## monoclinic LaS2
r2SCAN meta-GGA results
me* at 2° from the ab-plane normal: 0.38 mₑ
electron effective mass along b: 0.40 mₑ
electron mass 2° off the a-axis: 0.64 mₑ